Simulation summary

glassy InGaZnO4, O atom (neighbours Zn at 1.95 Å (which has 4 O), In at 2.07 Å (5 O), In at 2.12 Å (6 O); 2.51 Å from the defect) at interstitial H (charge -1; as H on metal; nearest metals Zn at 1.7 Å, Zn at 1.8 Å, In at 2.2 Å, Zn at 2.5 Å and In at 3.2 Å) by r2SCAN ΔSCF (remark: not checked against measurements; a learned potential made the glass; usually not the lowest form at this charge; without the cell's charged background, about 0.2 eV higher per unit of positive charge) => oxygen 1s core-level binding energy minus its mean value in the film without defects -0.95 eV